DFT results

pristine TiN(100), trihydrido(trimethylamine)aluminium adsorbed on a full inhibitor layer of butanethiol (bound by BuSH → C4H9S* + ½ H2; 5.6 per nm²), 1.78 nm² cell, gas at 10 Pa
functional: transition-state theory on rev-vdW-DF2//r2SCAN+rVV10
remark: not checked against measurements; the reference layer relaxed to a lower form; with estimated vibrations
log10(equilibrium coverage) of the molecularly adsorbed species at 250 °C, as a fraction of sites and with reactions neglected: -10.6

amorphous HfO2 with 6.7 OH per nm², tris(cyclopentadienyl)lanthanum adsorbed on a full inhibitor layer of (dimethylamino)trimethylsilane (bound by SiMe3(NMe2) + H* → SiC3H9* + C2H7N; 2.5 per nm²), 1.19 nm² cell, gas at 10 Pa
functional: transition-state theory on r2SCAN+rVV10
remark: not checked against measurements; one patch of a glass that a learned potential made; with estimated vibrations
log10(equilibrium coverage) of the molecularly adsorbed species at 250 °C, as a fraction of sites and with reactions neglected: -3.6

methylated amorphous SiO2 (a model of SiOCH), with 2.8 Si-CH3 and 1.4 OH per nm², carrying the product of O-H* + CoCp(CO)2 → O-Co(CO)2* + CpH, H2 adsorbed, 1.45 nm² cell, gas at 10 Pa
functional: transition-state theory on r2SCAN+rVV10
remark: not checked against measurements; a structure isn't fully relaxed; one patch of a glass that a learned potential made; the slab may have a lower form
log10(equilibrium coverage) of the molecularly adsorbed species at 250 °C, as a fraction of sites and with reactions neglected: -8.5

clean (110) facet of W, MoF6 adsorbed on a full inhibitor layer of aniline (bound by aniline → C6H6N* + ½ H2; 2.7 per nm²), 1.48 nm² cell, gas at 10 Pa
functional: transition-state theory on r2SCAN+rVV10
remark: not checked against measurements; with estimated vibrations
log10(equilibrium coverage) of the molecularly adsorbed species at 400 °C, as a fraction of sites and with reactions neglected: 0.0

clean (111) facet of Cu, MoO2Cl2 adsorbed on a full inhibitor layer of acetic acid (bound by AcOH → C2H3O2* + ½ H2; 6.7 per nm²), less one molecule per cell,, 1.48 nm² cell, gas at 10 Pa
functional: transition-state theory on r2SCAN+rVV10
remark: not checked against measurements; a small barrier may precede the bound state; the inhibitors move aside, over an unknown barrier; with estimated vibrations
log10(equilibrium coverage) of the molecularly adsorbed species at 400 °C, as a fraction of sites and with reactions neglected: -0.6

β-Si3N4(0001) with 6.0 OH and 6.0 NH per nm², carrying the product of O-H* + Mo(PhEt)2 → O-Mo(PhEt)(PhEt·H)*, H2 adsorbed, 1.50 nm² cell, gas at 10 Pa
functional: transition-state theory on r2SCAN+rVV10
remark: not checked against measurements; the reference surface relaxed to a lower form; the slab has a lower form
log10(equilibrium coverage) of the molecularly adsorbed species at 250 °C, as a fraction of sites and with reactions neglected: -7.8

clean (0001) facet of Ru, tricarbonyl(trimethylenemethane)ruthenium adsorbed on a full inhibitor layer of benzenethiol (bound by PhSH → C6H5S* + ½ H2; 1.9 per nm²), 1.57 nm² cell, gas at 10 Pa
functional: transition-state theory on r2SCAN+rVV10
remark: not checked against measurements; with estimated vibrations
log10(equilibrium coverage) of the molecularly adsorbed species at 250 °C, as a fraction of sites and with reactions neglected: -8.4

hydroxylated monoclinic ZrO2(-111), with 4.5 bridging OH per nm², (1,3-cyclohexadiene)(p-cymene)ruthenium adsorbed, 1.33 nm² cell, gas at 10 Pa
functional: transition-state theory on rev-vdW-DF2//r2SCAN+rVV10
remark: not checked against measurements
log10(equilibrium coverage) of the molecularly adsorbed species at 250 °C, as a fraction of sites and with reactions neglected: -6.6

amorphous WO3 with 4.1 OH per nm² (a model of tungsten's native oxide), carrying the product of O-H* + Ru(dmpd)2 → O-Ru(dmpd)* + Hdmpd, H2 adsorbed, 1.46 nm² cell, gas at 10 Pa
functional: transition-state theory on HSE06-D3(BJ)//r2SCAN+rVV10
remark: not checked against measurements; one patch of a glass that a learned potential made; the precursor's own reaction is doubtful
log10(equilibrium coverage) of the molecularly adsorbed species at 250 °C, as a fraction of sites and with reactions neglected: -5.7

wurtzite CoO(0001) with 5.7 bridging OH per nm² (a model of cobalt's native oxide), (1-ethyl-1,4-cyclohexadiene)(ethylbenzene)ruthenium adsorbed, 1.40 nm² cell, gas at 10 Pa
functional: transition-state theory on optB88-vdW//r2SCAN+rVV10
remark: not checked against measurements; crowded by its periodic images; this method nearly closes the oxide's gap
log10(equilibrium coverage) of the molecularly adsorbed species at 250 °C, as a fraction of sites and with reactions neglected: -4.1

clean (111) facet of Pt, MoO2Cl2 adsorbed on a full inhibitor layer of butylphosphonic acid (bound by BuPO3H2 → PC4H10O3* + ½ H2; 4.8 per nm²), 1.67 nm² cell, gas at 10 Pa
functional: transition-state theory on rev-vdW-DF2//r2SCAN+rVV10
remark: not checked against measurements; with estimated vibrations
log10(equilibrium coverage) of the molecularly adsorbed species at 400 °C, as a fraction of sites and with reactions neglected: -9.6

clean (110) facet of Mo, tricarbonyl(cycloheptatriene)molybdenum adsorbed on a full inhibitor layer of acetic acid (bound by AcOH → C2H3O* + O* + ½ H2; 3.9 per nm²), less one molecule per cell,, 1.54 nm² cell, gas at 10 Pa
functional: transition-state theory on r2SCAN+rVV10
remark: not checked against measurements; with estimated vibrations
log10(equilibrium coverage) of the molecularly adsorbed species at 250 °C, as a fraction of sites and with reactions neglected: 0.0

Co(0001) surface with a full monolayer of hydrogen adsorbed at fcc sites, MoO2Cl2 adsorbed, 0.84 nm² cell, gas at 10 Pa
functional: transition-state theory on r2SCAN+rVV10
remark: not checked against measurements; another reaction may be faster
log10(equilibrium coverage) of the molecularly adsorbed species at 250 °C, as a fraction of sites and with reactions neglected: -8.6